compound & case & functional & remark & mixing energy relative to isostructural ZrSeTe and ZrSeS sheets [meV/atom] \\
\hline
SSe$_2$TeZr$_2$ & two-dimensional crystal & PBEsol & doubtful: the cell and its end members may not have kept one structure & 4.787 \\